First-principles data

When Ca2Zn5Al2 (P4/mmm, tetragonal) is calculated with optPBE-vdW (remark: without LO-TO splitting), the ω_max(Γ) is 316 cm⁻¹.
When CoRh2Se2S2 (Imma, orthorhombic) is calculated with GGA-PBEsol, the formation energy from the elements is -0.5 eV/atom.
When V5Te4 (I4/m, tetragonal) (strained +2.25% in shear between [001] and [110]) is calculated with GGA-PBEsol, the mean nearest-neighbour distance is 2.620 Å, the d_min(Te–first shell) is 2.726 Å and the first-shell Te bond distance (max.) is 2.807 Å.
When CaNi3SiGe3O12 (R-3) is calculated with GGA-PBEsol (remark: doubtful: the cell isn't fully relaxed), the formation energy from the elements is -1.6 eV/atom.
We ran SG4 on NbMo3Se7Te (P3m1) (remark: doubtful: it includes the strain energy of another functional's geometry) and found that its formation energy from the elements is -0.7 eV/atom.
When TiNb3Co7Al (R3m, rhombohedral) is calculated with GGA-PBEsol (remark: doubtful), the largest atomic spin magnetic moment is 0.542 Bohr magnetons.
We ran LDA on TiCo4Pt (F-43m) (-1.5% biaxial strain in the (111) plane, other dimensions held) and found that its net magnetization is 0.7 μB/atom.
We ran GGA-PBEsol on Au2NiSn (R3m) and found that its formation energy from the elements is 0.0 eV/atom.
When UCo2Si2 (Fmmm, orthorhombic) (under biaxial strain of +3% in the (001) plane) is calculated with GGA-PBEsol, the density of states within about 0.4 eV of the Fermi energy is 1.459 states/eV per atom, the spin polarization near EF is 9.72 %, the largest atomic spin magnetic moment is 1.365 Bohr magnetons, the ΔE vs. the undeformed cell is 6.831 meV per atom and the average in-plane stress (tensile positive) is 3.961 GPa.
We ran HSE06+BSE on C5H3BrN2O2 (P1, triclinic) (pressure: 4 GPa) and found that its binding energy Eb of the lowest-energy direct exciton is 1.947 eV and its EX (lowest bright state) is 2.357 eV.
We ran MACE-MPA-0 (machine-learned potential) on Cu5Zn2Ga (I4/mmm) (+1.2% uniaxial strain along [110]) and found that its atomic volume is 13 A^3/atom.
We ran PET-OMAD-S+D3(BJ) (machine-learned potential) on NaCd2InSe4 (I-42m) and found that its bulk modulus K is 45 GPa.
When ordered MoTe1.75Se0.25 (Cm, monoclinic) (under biaxial strain of -2.4% in the (100) plane) is calculated with r²SCAN+rVV10, the a-axis length is 29.21 Å, the b is 3.431 Å, the lattice constant c is 5.941 Å, the volumetric mass density is 7.724 g cm⁻³, the mean nearest-neighbour distance is 2.662 Å and the d_min(Te–first shell) is 2.702 Å.
We ran r²SCAN on PdO2F (C2221, orthorhombic) (under biaxial strain of -3% in the (010) plane) and found that its a-axis length is 5.469 Å, its b is 6.549 Å, its lattice constant c is 4.913 Å, its volumetric mass density is 5.942 g cm⁻³, its mean nearest-neighbour distance is 1.668 Å and its d_min(O–first shell) is 1.320 Å.
We ran HSEsol+SOC on Mg2ZrTaN4 (Imma) (Imma order with 46% unlike pairs) and found that its density of states within about 0.4 eV of the Fermi energy is 0.175 states/eV per atom.
We ran r²SCAN on Si4CSn2Ge (P1, triclinic) (ordered, space group Cm, 33% unlike pairs) and found that its a-axis length is 3.713 Å, its b is 6.947 Å, its lattice constant c is 6.737 Å, its volumetric mass density is 4.375 g cm⁻³ and its mean nearest-neighbour distance is 2.241 Å.